* sapphire (Al$_{2}$O$_{3}$), iron-for-aluminum substitution ($\mathrm{Fe_{Al}}$), charge +2, spin 3/2, about C3 symmetry, nucleus: Al with 6 O at 1.82 to 2.03 Å, 2.84 Å from the atom with the most spin, mean of 3 alike: HSE06 (remark: the isotropic part lacks core polarization) isotropic hyperfine parameter a for ²⁷Al 3.44 MHz, b(²⁷Al) = (A$_{∥}$ − A$_{iso}$)/2 1.11 MHz